Formula  Space group  Method  Remark  Result
RbLiSO₄ (lithium rubidium sulphate)  P2₁/c  DFT (r2SCAN)  -  upper limit of the phonon spectrum 1217 cm⁻¹; highest zone-centre LO frequency 1217 cm⁻¹; DOS-weighted average phonon frequency ωav 450 cm⁻¹; ΘD from the first moment of the phonon DOS 864 K; largest phonon band gap 350 cm⁻¹; E_ZPE 83.8 meV per atom
sodium mercury arsenide Na₄HgAs₂  R3̄m  r²SCAN+rVV10  -  upper limit of the phonon spectrum 259 cm⁻¹; highest zone-centre LO frequency 259 cm⁻¹; DOS-weighted average phonon frequency ωav 129 cm⁻¹; ΘD from the first moment of the phonon DOS 248 K; largest phonon band gap 8 cm⁻¹; E_ZPE 24.1 meV per atom
tantalum rhodium germanide TaRhGe  F4̄3m  DFT (r2SCAN)  -  upper limit of the phonon spectrum 281 cm⁻¹; highest zone-centre LO frequency 281 cm⁻¹; DOS-weighted average phonon frequency ωav 179 cm⁻¹; ΘD from the first moment of the phonon DOS 344 K; largest phonon band gap 0 cm⁻¹; E_ZPE 33.4 meV per atom
Sc5Ge3  P63/mcm  DFT (r2SCAN)  -  upper limit of the phonon spectrum 310 cm⁻¹; DOS-weighted average phonon frequency ωav 183 cm⁻¹; ΘD from the first moment of the phonon DOS 351 K; largest phonon band gap 0 cm⁻¹; E_ZPE 34.0 meV per atom; mass-specific isochoric heat capacity at 298 K 0.420 J/(g K)
Mg-Ti-Ir-Ga compound MgTiIrGa  F4̄3m  DFT (r2SCAN)  -  upper limit of the phonon spectrum 355 cm⁻¹; DOS-weighted average phonon frequency ωav 192 cm⁻¹; ΘD from the first moment of the phonon DOS 369 K; largest phonon band gap 58 cm⁻¹; E_ZPE 35.7 meV per atom; mass-specific isochoric heat capacity at 298 K 0.274 J/(g K)
CuZnF6  R-3  DFT (r2SCAN)  may be too low, without LO-TO splitting  upper limit of the phonon spectrum 567 cm⁻¹
mercury beryllium telluride HgBeTe₂  I4̄2d  r²SCAN+rVV10  -  upper limit of the phonon spectrum 458 cm⁻¹; DOS-weighted average phonon frequency ωav 177 cm⁻¹; ΘD from the first moment of the phonon DOS 340 K; largest phonon band gap 242 cm⁻¹; E_ZPE 33.0 meV per atom; mass-specific isochoric heat capacity at 298 K 0.196 J/(g K)
manganese nickel arsenide MnNiAs  P6̄2m  DFT (r2SCAN)  -  upper limit of the phonon spectrum 282 cm⁻¹; DOS-weighted average phonon frequency ωav 166 cm⁻¹; ΘD from the first moment of the phonon DOS 319 K; largest phonon band gap 0 cm⁻¹; E_ZPE 30.9 meV per atom; mass-specific isochoric heat capacity at 298 K 0.374 J/(g K)